Calculated properties

We ran r2SCAN on Nb5TaP6(010) surface (Imm2, No. 44) (5.0-Å-thick slab) and found that its density of states within about 0.2 eV of the Fermi level is 0.837 states/eV per atom.